r²SCAN+rVV10 predicts that Na4CuF5 (space group R-3m) has a mass per unit volume of 3.30 g/cm3, a formation energy with respect to competing phases of 47 meV atom⁻¹ and a crystal binding energy relative to isolated atoms of 3.94 eV atom⁻¹.